rev-vdW-DF2 predicts that ZrSnPtS6 [P3m1] (+1.5% shear strain between [11-20] and [1-100]) has an energy relative to the unstrained cell of 0.857 meV/atom and a shear stress of 0.855 GPa.
r2SCAN+SOC predicts that Si4C3Ge [Pmm2] (-1% biaxial strain in the (001) plane) (remark: doubtful) has an energy relative to the unstrained cell of 2.485 meV/atom.
PBEsol gives stannite Cu2ZnGeS4 [I-42m] (-1.5% biaxial strain in the (001) plane) an energy relative to the unstrained cell of 2.610 meV/atom and a mean in-plane stress, positive in tension of -1.553 GPa.
r²SCAN gives ZnMoO4 [P21/c] (-0.5% biaxial strain in the (001) plane) an energy relative to the unstrained cell of 0.050 meV/atom and a mean in-plane stress, positive in tension of -0.060 GPa.